First-principles data

HSE06 predicts that a neutral interstitial B atom in Pd<sub>12</sub>AgSn<sub>3</sub> in P4/mmm, #123 (supercell size: 32 atoms) (remark: doubtful) has a DOS near E<sub>F</sub> (about ±0.4 eV) of 0.309 states/eV per atom. PBEsol predicts that Fe5Co3NiPd in Cm has a DOS near E<sub>F</sub> (about ±0.4 eV) of 0.905 states/eV per atom, a spin polarization near E<sub>F</sub> of -61.58 % and a maximum spin magnetic moment on a single atom of 2.751 μB. r2SCAN gives an O atom occupying a N lattice site (site 2 of 3) in Nb<sub>4</sub>VN<sub>5</sub> in P-6m2, #187 (on 1 of 20 sublattice sites) a DOS near E<sub>F</sub> (about ±0.4 eV) of 0.101 states/eV per atom. HSEsol predicts that EuFe<sub>2</sub>Si<sub>2</sub> in I4/mmm, #139 has a DOS near E<sub>F</sub> (about ±0.4 eV) of 0.516 states/eV per atom, a spin polarization near E<sub>F</sub> of 15.91 % and a maximum spin magnetic moment on a single atom of 6.851 μB. HSE06 predicts that Ti<sub>3</sub>Mo<sub>2</sub>Pt in Cmmm, #65 has a DOS near E<sub>F</sub> (about ±0.4 eV) of 0.636 states/eV per atom. r2SCAN+SOC predicts that a neutral Sr-site vacancy (site 2 of 3) in Sr<sub>3</sub>CaAg<sub>4</sub> in P4/mmm, #123 (supercell size: 32 atoms) has a DOS near E<sub>F</sub> (about ±0.4 eV) of 0.639 states/eV per atom. HSE06 predicts that Ir substituting for Pt in NiAs-type PtSn in P63/mmc (1 in 16) (remark: doubtful) has a DOS near E<sub>F</sub> (about ±0.4 eV) of 0.266 states/eV per atom. PBEsol predicts that a N atom occupying an O lattice site (site 1 of 4) in HfW<sub>2</sub>TiO<sub>8</sub> in Imm2, #44 (doped with 3.12% nitrogen) (remark: doubtful: the average over energy may be far from the value at the Fermi level itself, and can even change the other way) has a DOS near E<sub>F</sub> (about ±0.4 eV) of 0.410 states/eV per atom.